Computed values

a (1 0 0)-oriented MgCd2S2Se surface in #44 (8.3 Å thick) was studied in DFT (PBEsol), where its surface energy equals 0.45 J/m2. a (1 0 0)-oriented SrCaHgAs2 surface in #36 (8.7 Å thick) was studied in DFT (PBEsol), where its surface energy equals 0.92 J/m2.